DFT results

Task: estimate the DFT (PBEsol) result for SnTiPb2O6 in Pmm2, No. 25.
Answer: hole eff. mass (directional harmonic avg.) 0.557 m0

Task: estimate the DFT (PBE) result for Pt6GeSi2 in P-62m.
Answer: formation energy per atom -0.50 eV atom⁻¹

Task: estimate the DFT (PBE) result for GeSn3O8 in C2/m.
Answer: calculated minimum direct band gap 0.964 eV

Task: estimate the DFT (PBEsol) result for HfTiPb2O6 in I4mm, No. 107.
Answer: formation energy per atom -2.53 eV atom⁻¹

Q: What does PBE+U give for Ni2Na2B2O7 in Cc, No. 9?
A: The formation energy per atom is -1.90 eV atom⁻¹.

Task: estimate the SevenNet-0 (machine-learned potential) result for WTiC2 in P4/mmm, No. 123.
Answer: elastic constant C44 70.13 GPa, Poisson's ratio (Hill) 0.376, polycrystalline P-wave velocity 6.729 km s⁻¹, speed of sound (shear waves, polycrystal) 3.001 km s⁻¹ and elastic-constant Debye temperature TD 463.1 K

Q: What does DFT (r2SCAN) give for NiAuAg6In4 in Cm (-2% biaxial strain in the (010) plane)?
A: The average volume per atom is 17.9 Å³/atom.

Q: What does DFT (PBE) give for TaZrCSi in R3m, No. 160 (at 6 GPa)?
A: The ΔV/V is -3.189 %.